Cu2AlTe2I in I-4m2 | DFT-r2SCAN | ΔH_f -0.34 eV/atom
Mg3Al4C4Se in R-3m | DFT-r2SCAN | ΔH_f -0.34 eV/atom
pyrochlore Bi2Sn2O7 | DFT-HSE06 | ΔH_f -1.42 eV/atom
Ti7NbN8 in P63/mmc | DFT-r2SCAN | ΔH_f -1.87 eV/atom
TmGaAs in Cmcm, spin-restricted | DFT-r2SCAN | ΔH_f -1.06 eV/atom
AgCuRh2O4 in P-3m1 | r2SCAN+U | ΔH_f -0.77 eV/atom
Ca2Al3Zr14N19 in R3m | DFT-r2SCAN | ΔH_f -1.84 eV/atom
Ti3GeO in Cmcm | DFT-r2SCAN | ΔH_f -1.54 eV/atom